Calculated properties

[r2SCAN] orthorhombic PdPt3Si2 (#26): perceptual lightness L* = 79, CIELAB a* (+ red, − green) = 1, CIE b* = 6, CIELAB chroma C* = 6
[r2SCAN] monoclinic Ca6AgIn5 (#10): perceptual lightness L* = 80, CIELAB a* (+ red, − green) = 2, CIE b* = 1, CIELAB chroma C* = 2
[r2SCAN] Sc6IrPt5 (Cmmm): perceptual lightness L* = 78, CIELAB a* (+ red, − green) = 0.00, CIE b* = 42, CIELAB chroma C* = 42
[r2SCAN] orthorhombic Y6ZnIn5 (#65): perceptual lightness L* = 81, CIELAB a* (+ red, − green) = 1, CIE b* = -1, CIELAB chroma C* = 2
[r2SCAN] PdAg4Au (C2/m): perceptual lightness L* = 83, CIELAB a* (+ red, − green) = 0.00, CIE b* = 7, CIELAB chroma C* = 7
[r²SCAN+rVV10] Sn3Sb2As (I4/mmm): perceptual lightness L* = 92, CIELAB a* (+ red, − green) = 0.00, CIE b* = -1, CIELAB chroma C* = 1
[r2SCAN] orthorhombic SrY5Zn6 (#65): perceptual lightness L* = 76, CIELAB a* (+ red, − green) = 1, CIE b* = 0.00, CIELAB chroma C* = 1
[r2SCAN] monoclinic Ca2NiZn2 (#12): perceptual lightness L* = 83, CIELAB a* (+ red, − green) = 0.00, CIE b* = -1, CIELAB chroma C* = 1